Simulation summary

Crystal	Space group	System	Theory	Remark	Result
AgCuAl2	P2/m	Ge substituting for Al (next to 2 Ag, 6 Al and 4 Cu), under +2.4% of biaxial strain in the (001) plane (on the ordered crystal's own axes), 25% Ge	PBE	-	lattice constant a 4.741 Å; lattice constant b 2.969 Å; lattice constant c 4.899 Å; mean distance from the doped site to its 12 nearest neighbours 2.830 Å; change in volume per atom 1.428 %
LiAg	R-3m	(10-10) surface, 6.8 Å film	PBE	-	density of states within about 0.2 eV of the Fermi level 0.339 states/eV per atom
HfZr5N6	P-6m2	B substituting for N (site 3 of 3), 16.7% B	PBEsol	-	density of states within about 0.4 eV of the Fermi level 0.367 states/eV per atom
AuNiSn (001)	I4/mmm, no. 139	18.8 Å thick film	r2SCAN	-	surface energy 0.75 J/m2
BeCd4Se2Te3 (010)	Cm, no. 8	8.6 Å thick film	PBEsol	-	ionization potential 5.51 eV
γ-TiCu (100)	-	4.6 Å thick film	PBE	-	calculated band gap 0.00 eV
Sr2ZrTiO6	I4/m	(100) surface, 8.5 Å film	rigid-ion Morse (force field)	-	surface energy 1.72 J/m2
Fe4Co (001)	I4/mmm, no. 139	7.0 Å thick film	WC	doubtful: it includes the strain energy of another functional's geometry	surface energy 3.02 J/m2
Ni2GeSi (010)	P2_1/m, no. 11	8.4 Å thick film	PBEsol	-	mean distance to the nearest neighbour 2.263 Å; distance between the film's outermost nuclei 6.898 Å; shortest distance between two atoms 2.223 Å
LaAsTe	Pnma, no. 62	neutral As-on-Te antisite defect, relative to the pure elements, supercell of 24 atoms	r2SCAN	doubtful: it includes the strain energy of another functional's geometry	formation energy 1.32 eV
CsRbSe (100)	P4/nmm, no. 129	5.7 Å thick film	HSE06@PBE	-	calculated band gap 2.32 eV
CdB4Sn	Pmmm, no. 47	Li atom occupying a Cd lattice site, 1/4 substitution	r2SCAN	-	density of states within about 0.4 eV of the Fermi level 0.247 states/eV per atom
rock-salt calcium selenide (110)	Fm-3m, no. 225	4.2 Å thick film	PBE	-	ionization potential 4.95 eV
LiBeAs	P4/nmm, no. 129	Se atom occupying an As lattice site, 1/8 substitution	PBE	-	lattice constant a 3.776 Å; lattice constant c 6.212 Å; mean distance from the doped site to its 4 nearest neighbours 2.470 Å; change in volume per atom 1.094 %
HfZr2N3	P-3m1, no. 164	-	r²SCAN+rVV10	-	density of states within about 0.4 eV of the Fermi level 0.314 states/eV per atom
GeSi9	R3m, no. 160	-	PET-MAD-S 1.6 (machine-learned potential)	-	formation energy 0.00 eV/atom